Calculated properties

When the adsorbed product of the step O-H* + GaMe3 → O-GaMe2* + CH4 on hydroxyl-terminated bixbyite In₂O₃(111) with 3.4 bridging OH groups per square nanometer (0.56 nm⁻² coverage) is calculated with r²SCAN on r²SCAN+rVV10 geometries (remark: the product may have lower forms), the ΔE_vac relative to the adsorbate-free surface is 0.41 eV.

When a defect pair of a La substitutional on Zr and an O vacancy (LaZr–VO) in monoclinic zirconia [#14] (charge -2, spin 1/2, on the O site with 3 Zr at a mean 2.09 Å, about C1 symmetry, nucleus: Zr with 7 O at 2.06 to 2.26 Å, 3.55 Å from the atom with the most spin) is calculated with DD-PBE0 on HSE06 geometries, the integrated spin magnetization in the atom's Voronoi volume is 0.009 electrons.